First-principles data

Crystal	Space group	System	Functional	Result
ordered ZnGe0.5Si0.5As2	I-4, no. 82	carriers: electrons	a model fitted to full electron-phonon transport (PBEsol, on bands fitted to HSE06's, with spin-orbit coupling)	peak power factor with electrons 40 μW/(cm K²)
Ir2 Rh1 Sn3	P63/mmc, no. 194	-	r2SCAN	density 12.09 g/cm³; energy above competing phases 5 meV/atom; cohesive energy 5.24 eV/atom; states at Fermi level 0.37 per eV per atom